When NiAs-type NiBi (P63/mmc) (-0.8% biaxial strain in the (11-20) plane) is calculated with MACE-MPA-0 (machine-learned potential), the E_strain is 1.117 meV/atom and the avg. in-plane stress (+ = tension) is -1.136 GPa.